First-principles data

Crystal, Space group, Case, Method, Electronic DOS in a window of about ±0.4 eV centered on the Fermi energy [states/eV per atom]
La8SiSb5, I-4, "neutral interstitial La (La_i), 28-atom simulation cell", GGA-PBEsol, 0.854